r2SCAN gives the barium lanthanum titanium oxide BaLa2Ti3O10 [Cmcm, orthorhombic] a density ρ of 5.60 g/cm^3, an energy relative to the most stable decomposition products of 0 meV per atom and a cohesive energy of the solid of 6.84 eV/atom. r2SCANh predicts that NBT (NaBiTi2O6) [R3, rhombohedral] has an enthalpy of formation of -2.7 eV/atom. r2SCAN, averaged at 300 K gives ordered SnSe0.5S0.5 [Pmc2_1, orthorhombic] an average hole effective mass of 0.38 m0. r2SCAN gives the yttrium ruthenium boride YRu3B2 [P6/mmm, hexagonal] a phonon-limited resistivity along the most conductive direction at 300 K of 24.49 micro-ohm cm, a ratio of the largest to the smallest principal resistivity of 2.06, a ρph(77 K) from Ziman's formula with r2SCAN of 6.26 micro-ohm cm, a temperature coefficient of the phonon-limited resistivity at 300 K in r2SCAN of 0.371 % per K, a τ_Drude (300 K, r2SCAN) of 6.4 fs and a Drude plasma frequency calculated with r2SCAN of 4.52 eV. Boltzmann equation in PET-MAD, on a structure that the potential relaxed and DFT didn't gives cristobalite-type BPO4 [I-4] (temperature: 300) a proportion of lattice thermal conductivity due to interband phonon tunnelling at 300 K (Boltzmann transport, machine-learned interatomic potential) of 0.0 %, a four-phonon scattering fraction for heat-carrying phonons at 300 K (BTE, MLIP) of 8 % and a κ-weighted median phonon MFP (MLIP, BTE, 300 K) of 44.1 nm. LDA gives the barium mercury arsenide BaHgAs [P-6m2, hexagonal] an enthalpy of formation of -0.7 eV/atom. r2SCAN predicts that the sodium strontium cadmium antimonide Na2SrCdSb2 [Pmn2_1, orthorhombic] has a computed band-gap energy of 0.4 eV. r2SCAN, from the optical spectrum predicts that ordered LiMg1.5Hg1.5 [P6_3/mcm, hexagonal] has a Drude plasma frequency of 5.74 eV. DD-r2SCANH with spin-orbit coupling predicts that La2GeI2 [P-3m1, trigonal] has a computed band-gap energy of 0.8 eV. r2SCAN+rVV10 gives the cesium thallium fluoride CsTlF3 [C2/m, monoclinic] a cell volume per atom of 21 Å³ per atom. PBEsol gives intermetallic BaAg2Tl [Pmma, orthorhombic] a density ρ of 8.74 g/cm^3 and a DOS at EF of 0.57 per eV per atom. r2SCAN predicts that intermetallic CsRbAu [Cmcm, orthorhombic] has a minimum plasma frequency over all directions of 1.76 eV, a ħω_p (largest principal component) of 2.78 eV, a Fermi velocity (RMS average) of 4.45 10⁵ m/s, a ρ × λ of 47.4 10⁻¹⁶ Ω m², a ρλ along the best axis of 34.5 10⁻¹⁶ Ω m² and a highest ρλ among the transport axes of 60.5 10⁻¹⁶ Ω m². r2SCAN gives Na3ScB2O6 [P2_1/c, monoclinic] an ε_inf of 2.88, a frequency of the lowest Γ-point optical mode of 54 cm-1, a maximum phonon frequency ω_max at Γ (with NAC) of 1405 cm-1 and a mean infrared-active phonon frequency of 184 cm-1. r2SCAN, for the best-conducting or the mean polarisation predicts that the thallium oxide Tl4O [P-3m1, trigonal] (wavelength: 633, thickness: 10) has an energy ħω_pl of the lowest plasma resonance (highest-conductivity or mean polarisation) of 10.69 eV. r2SCAN+rVV10 predicts that Cs2TlBeI5 [I4/mcm] has a density ρ of 4.88 g/cm^3 and a cohesive energy of the solid of 2.84 eV/atom. r2SCAN+rVV10 predicts that the sodium scandium hydride NaScH4 [P4/mmm, tetragonal] has a magnetic moment per atom of 0.0 μB/atom.